Simulation summary

Q: What does B1WC give for NbS10Ta2V [Pm, No. 6]?
A: The calculated Eg is 1.59 eV.

Q: What does HSE06+D3(BJ) give for a neutral S vacancy (next to 1 Sn and 2 Ta) in TaSn2S4Se2 [C2/m] (27-atom cell)?
A: The density of electronic states g(E) within roughly 0.4 eV on either side of the Fermi level is 0.145 states/eV per atom.

Task: estimate the DFT (PBEsol) result for V_{Si}^0 (site 1 of 2) in C6MoSi2W3 [P3m1, No. 156] (48-atom cell, chemical potentials of the pure elements).
Answer: formation enthalpy 4.61 eV

Q: What does HSE06 hybrid DFT give for Rh2Ti [Cmmm, No. 65]?
A: The density of electronic states g(E) within roughly 0.2 eV on either side of the Fermi level is 0.467 states/eV per atom.

Task: estimate the DFT (PBEsol) result for Co_{Ga}^0 in Co3Ga3Ge [R-3m, No. 166] (28-atom supercell).
Answer: density of electronic states g(E) within roughly 0.4 eV on either side of the Fermi level 0.717 states/eV per atom, electron spin polarization in an energy window around EF -20.63 %, total spin magnetic moment of the cell 5.573 μ_B and largest on-site spin moment 1.344 μ_B

Task: estimate the r2SCAN meta-GGA result for V_{Cd}^0 in Cd3O12Sn3W [R3, No. 146] (38-atom cell, chemical potentials of the pure elements).
Answer: formation enthalpy 5.57 eV

Task: estimate the DFT (PBEsol) result for V_{Pd}^0 (site 5 of 5) in In3Pd12Sb [P4/mmm, No. 123] (32-atom cell, chemical potentials of the pure elements).
Answer: formation enthalpy 1.11 eV

Q: What does r2SCAN meta-GGA give for Ga substituting for Sn in Au5Ag5Sn2 [C2/m] (1 in 6)?
A: The lattice constant a is 12.79 angstrom, the b lattice parameter is 4.163 angstrom, the c-axis lattice parameter is 9.231 angstrom, the average nearest-neighbor distance at the 12-coordinate dopant site is 2.917 angstrom and the per-atom volume change ΔV/V0 is -1.067 %.

Task: estimate the HSE06 hybrid DFT result for HfMo2O18TiW2 [I4mm, No. 107] (remark: doubtful: the cells may be in different spin or electronic states, so their differences needn't come from the stated change).
Answer: density of electronic states g(E) within roughly 0.4 eV on either side of the Fermi level 0.101 states/eV per atom and largest on-site spin moment 1.596 μ_B

Task: estimate the r2SCAN+SOC result for Ga substituting for Zn in Sc4Ir2PdZn [R-3m] (1 in 4).
Answer: energy of substitution -0.22 eV

Q: What does SCAN give for V_{Ni}^0 in AlNiPdTi [F-43m, No. 216] (32-atom supercell)?
A: The density of electronic states g(E) within roughly 0.4 eV on either side of the Fermi level is 0.720 states/eV per atom.

Q: What does DFT (PBEsol) give for the (11-20) surface of CdZn2Se3 [P3m1] (6.1 Å film)?
A: The surface energy γ is 0.38 J m⁻².

Task: estimate the vdW-DF3-opt2 result for a neutral Ar interstitial in Sc3S2 [R-3m] (35-atom cell).
Answer: density of electronic states g(E) within roughly 0.4 eV on either side of the Fermi level 0.685 states/eV per atom

Q: What does AM05 give for Hf3MgPd4 [P4/mmm, No. 123]?
A: The density of electronic states g(E) within roughly 0.4 eV on either side of the Fermi level is 0.832 states/eV per atom.

Task: estimate the DFT (PBEsol) result for LaNi4Sn2Y [P-6m2, No. 187].
Answer: density of electronic states g(E) within roughly 0.2 eV on either side of the Fermi level 0.680 states/eV per atom, GH 42.19 GPa, Hill-averaged Young's modulus 109.9 GPa, elastic stiffness constant C11 186.7 GPa, elastic stiffness constant C12 95.16 GPa and elastic stiffness constant C13 59.80 GPa

Task: estimate the r2SCAN meta-GGA result for Cd5S4Se [I-4].
Answer: formation energy from the elements -0.81 eV per atom

Task: estimate the TM result for AuIn [P21/m, No. 11].
Answer: density of electronic states g(E) within roughly 0.4 eV on either side of the Fermi level 0.288 states/eV per atom

Task: estimate the MACE-MPA-0 (machine-learned potential) result for Co3IrLa2 [R-3m, No. 166].
Answer: bulk modulus B0 114 GPa

Task: estimate the r2SCANh result for PtI3 [C2/c].
Answer: calculated Eg 0.99 eV

Task: estimate the HSE06 hybrid DFT result for Pt_{Co} (site 1 of 3) in B4Co5La2 [Fmmm, No. 69] (sublattice concentration 1/15).
Answer: energy of substitution -1.32 eV

Q: What does PBEsol+D3 give for Sb_{In}^0 (next to 1 As, 2 P and 1 Sb) in AsIn8P6Sb [Amm2, No. 38] (32-atom supercell)?
A: The calculated electronic gap between occupied and empty levels is 0.000 eV.

Task: estimate the r2SCAN meta-GGA result for a (100)-oriented surface of S2Sc3Se [Immm, No. 71] (t_film = 7.4 Å).
Answer: density of electronic states g(E) within roughly 0.2 eV on either side of the Fermi level 0.597 states/eV per atom

Q: What does DFT (PBEsol) give for V_{Te}^0 (site 2 of 7) in HgTe7Zn6 [P1, No. 1] (28-atom cell, chemical potentials of the pure elements)?
A: The formation enthalpy is 2.98 eV.

Task: estimate the HSE06 hybrid DFT result for Te_{Mg} in ilmenite magnesium titanate (sublattice concentration 1/8).
Answer: calculated largest gap near EF 2.374 eV, calculated electronic gap between occupied and empty levels 0.225 eV, total spin magnetic moment of the cell 2 μ_B and largest on-site spin moment 0.408 μ_B
Experimentally, undoped MgTiO3 (R-3) has a band gap of 3.7 eV (298 K).

Q: What does SevenNet-0 (machine-learned potential) give for AlCoLa [C2/m, No. 12]?
A: The formation energy from the elements is -0.47 eV per atom.

Task: estimate the HSE06 hybrid DFT result for a (001)-oriented surface of Cu2Ge [P4/nmm, No. 129] (t_film = 11.9 Å) (remark: doubtful).
Answer: density of electronic states g(E) within roughly 0.2 eV on either side of the Fermi level 0.315 states/eV per atom

Q: What does DFT (PBEsol) give for a neutral As interstitial in B6P3AsSb2 [Cm] (36-atom cell, from the pure elements)?
A: The formation enthalpy is 5.94 eV.

Task: estimate the DFT (PBEsol) result for Hf_{Pt} in L12 Pt3V (sublattice concentration 1/24).
Answer: density of electronic states g(E) within roughly 0.4 eV on either side of the Fermi level 1.027 states/eV per atom, electron spin polarization in an energy window around EF 60.50 %, total spin magnetic moment of the cell 12.93 μ_B and largest on-site spin moment 1.563 μ_B

Task: estimate the r2SCAN+rVV10 result for a neutral S interstitial in Sc3AsS2 [Immm] (30-atom cell, from the pure elements).
Answer: formation enthalpy 2.49 eV

Q: What does r2SCAN+D3(BJ) give for H_{i}^0 in S5Se3VW3 [P3m1, No. 156] (36-atom cell, chemical potentials of the pure elements)?
A: The formation enthalpy is 0.08 eV.

Q: What does DFT (PBEsol) give for AgCrPd2 [P4/mmm, No. 123]?
A: The elastic stiffness constant C13 is 140.0 GPa, the elastic stiffness constant C33 is 218.4 GPa, the elastic stiffness constant C44 is 103.1 GPa, the largest on-site spin moment is 3.253 μ_B, the Voigt-Reuss-Hill Poisson ratio ν_VRH is 0.310 and the polycrystalline longitudinal sound velocity is 4.945 km/s.

Task: estimate the r2SCAN+D3(BJ)-ATM result for Cu2GaTi [Fm-3m, No. 225].
Answer: density of electronic states g(E) within roughly 0.2 eV on either side of the Fermi level 0.383 states/eV per atom and ⟨vF⟩ 5.453 10⁵ m/s